Computed values

Compound; System; Theory; Remark; Binding energy (positive if bound) relative to interstitial H 6.2 Å into the orthorhombic Hf0.5Zr0.5O2 (Fermi level at the VBM of orthorhombic Hf0.5Zr0.5O2) [eV]
H-decorated V_O near the interface between the (100) face of orthorhombic Hf0.5Zr0.5O2 and amorphous SiO2; in orthorhombic Hf0.5Zr0.5O2, 5.9 Å from interface 1; r2SCAN; "one site in one model; the passivant doesn't stay bonded at the defect; a nearby site is lower; a lower state of another sort isn't counted; its depth differs with its charge; not checked against measurements"; -0.14